DFT-HSE06 run on 4H-carborundum (P6₃mc, No. 186), iridium dopant on a silicon site, 4H polytype, charge -1, spin 1, on the hexagonal site of Si, about Cs symmetry, nucleus: Si with 4 C at 1.85 to 1.90 Å, 3.11 Å from the atom with the most spin, mean of 2 alike (remark: the ground state is unsure; the isotropic part lacks core polarization) finished: isotropic hyperfine constant a(²⁹Si) = -14.0 MHz, anisotropic part b of the silicon-29 hyperfine interaction (where A∥ = a + 2b) = -0.70 MHz
DD-PBE0 on HSE06 geometries run on beta-trisilicon tetranitride, silicon-titanium pair (Si_N–Ti_Si), charge 0, spin 1/2, on the N site with 3 Si at a mean 1.73 Å, about Cs symmetry, nucleus: Si with 4 N at 1.72 to 1.73 Å, 3.53 Å from the atom with the most spin, mean of 2 alike (remark: the isotropic part lacks core polarization) finished: isotropic hyperfine constant a(²⁹Si) = -13.2 MHz, anisotropic part b of the silicon-29 hyperfine interaction (where A∥ = a + 2b) = -0.64 MHz
PBEsol on HSE06 geometries run on Si (elemental silicon), selenium-nickel pair (Se_Si–Niᵢ), charge +1, spin 1/2, about Cs symmetry, nucleus: Si with 3 Si at 2.33 to 2.34 Å and 1 Se at 2.49 Å, with the most spin (remark: probably depends on the cell's size; the isotropic part lacks core polarization) finished: isotropic hyperfine constant a(²⁹Si) = -20.0 MHz, anisotropic part b of the silicon-29 hyperfine interaction (where A∥ = a + 2b) = -12.5 MHz
PBEsol on HSE06 geometries run on alpha-quartz SiO2 (P3221), Hf on Si's site next to P on Si's site, charge 0, spin 1/2, about C1 symmetry, nucleus: Si with 4 O at 1.60 to 1.63 Å, 3.14 Å from the atom with the most spin (remark: this charge is never the stable one; the isotropic part lacks core polarization) finished: isotropic hyperfine constant a(²⁹Si) = -10.2 MHz, anisotropic part b of the silicon-29 hyperfine interaction (where A∥ = a + 2b) = -1.99 MHz